Simulation summary

DFT (PBEsol) predicts that a (100) thin film of Mn1 Sc1 Si1 (with a thickness of about 8 Å, orientation given in the ordered crystal's own axes) has a net magnetization of 0.68 μ_B/atom.
hybrid DFT (HSE06) predicts that Ag3 In1(0001) [P6$_{3}$/mmc] (t$_{film}$ = 9.5 Å) has a theoretical VBM–CBM gap of 0.00 eV.
MACE-MPA-0+D3(BJ) (machine-learned potential) gives Ag3 Cu1 Hg2 Se4 Si2 Te4 [C2] a mean atomic volume of 27.3 Å^3/atom.
HISS gives Ag1 Al1 Co2(11-20) [P-6m2] (t$_{film}$ = 5.3 Å) an average DOS within approximately ±0.2 eV of the Fermi level of 0.231 states/eV per atom, a spin polarization around the Fermi energy of 16.43 % and a largest single-site spin moment (m$_{max}$) of 1.899 μB.